First-principles data

r²SCAN predicts that In₂Sn₂Sr₃ [C2/m] has a volume of 34.1 Å3/atom.
r²SCAN+rVV10 gives SrYAgTe3 [Cmcm] a ⟨V_Bader⟩(Ag) of 22.1 Å³, a ⟨V_Bader⟩(Sr) of 20.7 Å³, a ⟨V_Bader⟩(Y) of 16.4 Å³ and a ⟨V_Bader⟩(Te) of 41.4 Å³.
r²SCAN+U gives NaFeO3 [R-3] an effective mass of electrons of 4.20 m_0.
r²SCAN gives Cr₂Ir₅Rh [Amm2] a local magnetic moment on Rh of -0.33 Bohr magnetons.
r²SCAN+U shifted to the HSE06 gap gives MoO₅Sb [P2₁/c] a 589 nm refractive index for polarization 3° off the c-axis of 2.33, a refractive index at 589 nm in a direction 3° from the b axis of 2.45 and a n(589 nm) nearly ⊥ bc of 2.53.
r²SCAN+rVV10 predicts that C6H16Cl2CuN8O2S2 [P21/c] has a local magnetic moment on Cu of 0.57 Bohr magnetons and a local magnetic moment on S of 0.05 Bohr magnetons.
r²SCAN gives Ti5TaCo4 [P4/mmm] a local magnetic moment on Ta of -0.03 Bohr magnetons.
r²SCAN predicts that BaNb₈O₂₄Sr₇ [Pm-3m] has an average QTAIM charge of Ba of 1.55 e, an average QTAIM charge of Sr of 1.63 e, an average QTAIM charge of Nb of 2.48 e and an average QTAIM charge of O of -1.37 e.
r²SCAN shifted to the HSE06 gap predicts that Ba4Sn3O10 [Cmce] has a static refractive index n(0) of 1.90, an optical permittivity ε_opt of 3.62, a refractive index at 589 nm of 1.94, a birefringence Δn at long wavelengths of 0.048, a birefringence at a wavelength of 589 nm of 0.051 and an Abbe's number of 39.
r²SCAN+rVV10 predicts that LiNbRb₂S₄ [P-1] has a dE_g/dP of -65.3 meV/GPa, a calculated hydrostatic deformation potential of the gap (dE_g/dlnV) of 1.35 eV, a calculated volume deformation potential of the minimum direct band gap of 1.29 eV and a bulk modulus under hydrostatic loading of 20.6 GPa.
r²SCAN+rVV10 gives DyRb₄S₈U₃ [R-3m] an E_form of -1.86 eV per atom.
r²SCAN+U predicts that CrGaO₆Ta [P4₂nm] has a Nv at 300 K of 8.1e+19 cm^-3, a ΔE to next VB (same spin) of 0.00 eV and an energy spacing ΔE between the α- and β-spin valence-band tops of 0.25 eV.
r²SCAN+rVV10 gives Br₅Na₂Pd [Cmcm] a ⟨V_Bader⟩(Na) of 9.5 Å³, a ⟨V_Bader⟩(Pd) of 15.7 Å³ and a ⟨V_Bader⟩(Br) of 37.7 Å³.
r²SCAN predicts that Ni2InGe [P21/m] has a C44 of 58.8 GPa, a C55 of 35.6 GPa, a C66 of 71.2 GPa, a C15 of -11.3 GPa, a C25 of -17.1 GPa and a C35 of -3.8 GPa.
r²SCAN+rVV10 gives CsRb2ZrCl8 [P2/m] a Rb quadrupolar coupling magnitude of 8.03 MHz, a Rb NQR frequency ν_NQR (highest line) of 4.15 MHz, a main component Vzz of the EFG tensor at Zr of 2.05 ×10²¹ V/m², a Zr-site field-gradient asymmetry parameter of 0.69, a Zr quadrupolar coupling magnitude of 8.74 MHz and a Zr NQR frequency ν_NQR (highest line) of 2.43 MHz.
r²SCAN+U predicts that Cr₃CsF₉ [P6/mmm] has a L* of 49, an a* coordinate in CIELAB color space of 20, a b* coordinate in CIELAB colour space of 45 and a CIELAB chroma of 49.
r²SCAN gives CoGa₂Ta₆ [P-62m] an interband ε2 at 3 eV of 18 and an interband ε2 at 5 eV of 13.
r²SCAN gives Gd₂O₅Si [C2/c] a main component Vzz of the EFG tensor at Si of -1.32 ×10²¹ V/m² and a Si-site field-gradient asymmetry parameter of 0.89.
r²SCAN predicts that Co₃La₂RuSi₄ [P-4m2] has a volume of 16.6 Å3/atom.
r²SCAN shifted to the HSE06 gap predicts that AlCuSeTe [I2₁2₁2₁] has a static refractive index n(0) of 2.69, an optical permittivity ε_opt of 7.25, a refractive index at 589 nm of 2.97, a birefringence Δn at long wavelengths of 0.013, a birefringence at a wavelength of 589 nm of 0.023 and a direct optical absorption onset E_onset at 1 μm⁻¹ of 1.91 eV.
r²SCAN predicts that Ba₄CaO₁₅Zr₅ [P4/m] has a volume of 14.7 Å3/atom.
r²SCAN predicts that AlCFe₂Mn [C2/m] has a main component Vzz of the EFG tensor at Mn of -10.8 ×10²¹ V/m², a Mn-site field-gradient asymmetry parameter of 0.25, a Mn quadrupolar coupling magnitude of 85.9 MHz, a Mn NQR frequency ν_NQR (highest line) of 25.5 MHz, a main component Vzz of the EFG tensor at Fe of -9.04 ×10²¹ V/m² and a Fe-site field-gradient asymmetry parameter of 0.35.
r²SCAN gives NaAuS4O14 [P21/c] an energy above the ground-state hull of 0.0 meV per atom, an E_coh of 4.05 eV per atom, a mass density of 3.22 g cm⁻³ and a heat of formation with spin-orbit effects included of -1.249 eV per atom.
r²SCAN predicts that AuSe₂V [P6₃/mmc] has an energy above the ground-state hull of 69 meV per atom, an E_coh of 3.88 eV per atom, a mass density of 8.08 g cm⁻³ and a heat of formation with spin-orbit effects included of -0.582 eV per atom.
r²SCAN gives Sc4Rh3Cu [P4/mmm] a B0 of 132 GPa.
r²SCAN gives La2Sn3 [P-1] a calculated band gap in the presence of spin-orbit coupling of 0.00 eV.
r²SCAN predicts that BaGe₂ [P-3m1] has an E_form of -0.61 eV per atom.
r²SCAN gives Ca₈Cu₃In₄N₅ [Immm] a PDOS(EF) of calcium 3d orbitals per eV per atom of Ca of 0.077, a PDOS(EF) of copper 3d orbitals per eV per atom of Cu of 0.022, a PDOS(EF) of indium 5s orbitals per eV per atom of In of 0.020, a PDOS(EF) of indium 5p orbitals per eV per atom of In of 0.32 and a PDOS(EF) of nitrogen 2p orbitals per eV per atom of N of 0.031.
r²SCAN gives Ge₄Pd₂Sr₃ [C2/m] a C11 of 87.6 GPa, a C12 of 45.9 GPa, a C13 of 44.4 GPa, a C22 of 112 GPa, a C23 of 51.7 GPa and a C33 of 99.0 GPa.
r²SCAN predicts that Ir2ZnSn2 [Immm] has a main component Vzz of the EFG tensor at Zn of 13.8 ×10²¹ V/m², a Zn-site field-gradient asymmetry parameter of 0.66, a Zn quadrupolar coupling magnitude of 40.6 MHz, a Zn NQR frequency ν_NQR (highest line) of 11.4 MHz, a main component Vzz of the EFG tensor at Sn of -7.23 ×10²¹ V/m² and a Sn-site field-gradient asymmetry parameter of 0.14.
r²SCAN+rVV10 predicts that CdNa₂Te₂ [Ibam] has a volume of 30.7 Å3/atom.
r²SCAN gives Co4MnS8 [C2/m] a Fermi-level density of states of 0.37 per eV per atom.